Calculated properties

Formula  Symmetry  System  Theory  Result
ZrNbZn6  Amm2  -  r2SCAN  heat of formation -0.2 eV/atom
Cd4MgS4Te  Imm2, #44  -  PBEsol  K0 56 GPa
Sr2CdBi2  Cmc21  -  HSE06  average electron effective mass 0.05 m₀
Pb2CPNIBr  Pm, #6  -  MACE-MPA-0 (machine-learned potential)  Hill-averaged shear modulus GH 6.24 GPa; VRH-averaged elastic modulus E 16.52 GPa; isotropic Poisson ratio (VRH) 0.323; longitudinal wave speed cL in a polycrystal 2.126 km s⁻¹; polycrystalline shear wave velocity 1.088 km s⁻¹; θD from the mean sound velocity 116.1 K
Hf4CoP  P4/mcc, #124  -1.5% uniaxial deformation along [001]  optB88-vdW  electronic density of states near the Fermi level (within about 0.4 eV) 0.885 states/eV per atom
Ca2TiSnO6  Fm-3m, #225  in the unit cell of Pb2TiSnO6  HSEsol  computed smallest valence-to-conduction band gap at the same k-point 4.620 eV
Mo2Ru3  P3m1  at 4 GPa  r2SCAN  volumetric change -1.296 %
TiRhCu2  I4/mmm, #139  +3% uniaxial deformation along [100]  PBEsol  electronic density of states near the Fermi level (within about 0.2 eV) 0.429 states/eV per atom; Fermi-surface average of vF 3.747 10⁵ m/s; total energy per atom referenced to zero strain 4.266 meV/atom; uniaxial normal stress (compression negative) 3.922 GPa
rock salt CdO  -  -  PBEsol  electronic density of states near the Fermi level (within about 0.2 eV) 0.235 states/eV per atom; Fermi-surface average of vF 2.388 10⁵ m/s; Hill-averaged shear modulus GH 48.26 GPa; VRH-averaged elastic modulus E 130.4 GPa; C11 214.4 GPa; C12 111.5 GPa
Ti2Rh4Ni2B  I4/mmm, #139  -1% uniaxial deformation along [110]  r2SCAN  mean transverse normal strain 0.360 %
Ba2HfTaO6  P4/mmm  -  PBEsol  lowest Γ-point phonon frequency excluding acoustic modes (imaginary reported as negative) 85.84 cm^-1
ordered W0.5Mo0.5  Cmm2, #35  biaxially strained by +1% in the (001) plane  PBEsol  volume 16 Å^3/atom